{"compound": "Rb7Na4AgCe4F24", "space_group": "P1, #1", "method": "r2SCAN+U", "calculated E_gap [eV]": 1.2}
{"compound": "Sn8Nb7O24(AsO4)", "space_group": "Cm, #8", "method": "r2SCANh", "calculated E_gap [eV]": 2.6}